formula & space group & system & method & remark & result \\
\hline
reaction Ir(C2H4)2(acac)* → Ir(C2H4)2* + acac* on Ir(111) precovered with 6.2 CH3 per nm² & - & 1.61 nm² cell, acac: acetylacetonate & rev-vdW-DF2 & this method missed its lab check on clean surfaces' barriers & activation barrier from the adsorbed reactant 1.41 eV; energy of the transition state relative to the gas-phase reactant 0.69 eV \\
hydroxylated (101) face of α-cristobalite SiO2 with 4.9 OH nm⁻² present as single silanols & - & band of the torsion of OH bonded to Si (one mode per cell) at the reacting site before the step O-MoCl4* + BEt3 → O-MoEtCl3* + BEt2Cl (earlier: MoCl5 binds at O-H and loses Cl as HCl), A_cell = 1.6 nm² & r2SCAN+rVV10 & such values missed their lab check in r2SCAN+rVV10 & harmonic wavenumber 524 cm-1; harmonic wavenumber with D in place of H 385 cm-1 \\
excess hydrogen atom in a-W4N & - & one structural model, energetically preferred site, distances to W: 1.87, 1.87, 1.94 Å & DFT-r2SCAN & a learned potential made the glass & Bader charge of H -0.46 e; rough partial volume of H 1.7 Å³; largest displacement of a host atom (one of W) 0.19 Å \\
bare Si(100), with buckled dimers (p(2×2)) & - & reaction SiH3(NiPr2) → SiH3* + NiPr2* (dissociative adsorption), 1.18 nm² cell & transition-state theory on r2SCAN+rVV10 & this method missed its lab check on barriers; the path was followed in a higher electronic state & log10 of the rate constant of crossing the barrier in s⁻¹ (from the adsorbed state, 100 °C) 8.8; log10 of the rate constant of crossing the barrier in s⁻¹ (from the adsorbed state, 200 °C) 9.6; log10 of the rate constant of crossing the barrier in s⁻¹ (from the adsorbed state, 300 °C) 10.1; log10 of the rate constant of crossing the barrier in s⁻¹ (from the adsorbed state, 400 °C) 10.4 \\
reaction Hf(NH2)CpCl3* → Hf(HCl)Cp(NH)Cl2* on Hf/N-terminated HfN(100) & - & - & harmonic transition-state theory on rev-vdW-DF2 & this method missed its lab check on barriers; the path's real top is probably higher; probably too high; only an estimate, as no saddle converged & log10 of the forward rate constant in s⁻¹ (200 °C) -11.4; log10 of the forward rate constant in s⁻¹ (300 °C) -6.8; log10 of the forward rate constant in s⁻¹ (400 °C) -3.6 \\
cubic molybdenum (Mo) & #229 & randomly distributed Br_Mo substitutional defects, concentration of 3.0 per 100 host sites, no thermal vibrations, isotropic average & r2SCAN + Kubo-Greenwood on PBEsol geometries & - & residual resistivity 29.5 μΩ cm; residual resistivity per defect concentration 9.8 μΩ cm per % of sites \\
aqueous cleavage of the Si-O bond of Si(OH)3-OSO2OH (a cluster model of SiO2 in sulfuric acid) by H2PO4⁻ & - & associative attack at 1 molar etchant, with 3 more water molecules included explicitly & PBE0-D3(BJ)/SMD//B3LYP-D4 & this method missed its lab check & Gibbs energy of the reactant complex relative to the separated reactants (25 °C) -71.8 kJ/mol; Gibbs energy of the first transition state relative to the separated reactants (Si-O forms, 25 °C) -40.0 kJ/mol; Gibbs energy of the intermediate relative to the separated reactants (adduct, 25 °C) -59.8 kJ/mol; Gibbs energy of the second transition state relative to the separated reactants (Si-O breaks, 25 °C) -46.1 kJ/mol; Gibbs energy of the product complex relative to the separated reactants (25 °C) -99.7 kJ/mol \\
amorphous-phase Ru30Al45C25 & - & from a melt-quench simulation & r2SCAN on PBEsol geometries & some light atoms bonded to each other; not fully relaxed; a learned potential made the glass & density of states at the Fermi level 0.30 states/(eV atom) \\
shorted Ir(110)/t-ZrO2(100) (P42/nmc)/Ir(110) capacitor & - & 8 cation monolayers, lattice of the polar phase, pc indices, fourfold axis in the plane, pointing along the polar phase's long axis, fcc Ir pseudomorphically strained to the film, abrupt interfaces, one domain & RPBE on r2SCAN+rVV10 geometries & not checked against measurements & out-of-plane electric field in the film (magnitude) 0.4 MV/cm \\
Ga-Zn-O in the amorphous phase (Ga:Zn at. ratio 2:1) & - & O atom (bonded to 2 Ga and 1 Zn; 2.99 Å from the defect) at an O vacancy holding two H (charge 0; as two H on metals; the missing O was bonded to 3 Ga; nearest metals Ga at 1.8 Å, Ga at 2.1 Å, Ga at 2.2 Å, Zn at 3.4 Å and Ga at 3.5 Å) & DFT-r2SCAN & not checked against measurements; a learned potential made the glass; with the core hole its sign may differ & initial-state O 1s binding-energy shift (relative to its element's mean in the defect-free film) -0.19 eV; initial-state O 1s binding-energy shift (relative to the same atom without the defect) -0.29 eV \\
rhombohedral LAO & #167 & sulfur interstitial, at the global minimum of its migration energy profile & DFT-HSE06 & rough, as the host's stress is far from linear; a rival form or path lies close; not checked against measurements & lowest principal value of the elastic dipole (positive if it expands the crystal) (charge +2, Fermi level at the valence band top) 20.2 eV; middle principal value of the elastic dipole (positive if it expands the crystal) (charge +2, Fermi level at the valence band top) 23.0 eV; highest principal value of the elastic dipole (positive if it expands the crystal) (charge +2, Fermi level at the valence band top) 39.2 eV \\
tetragonal iridium oxide (IrO2) & #136 & Au impurity, Δμi ≤ 0 and vacancy E_f ≥ 0 as the only bounds on the rich limits, no limits from other compounds & RPBE on r2SCAN geometries & not checked against measurements; this route is in doubt & equilibrium activation energy of diffusion as an interstitial, from its most stable site (Ir-rich) 3.86 eV; equilibrium activation energy of diffusion as an interstitial, from its most stable site (O-rich) 5.69 eV \\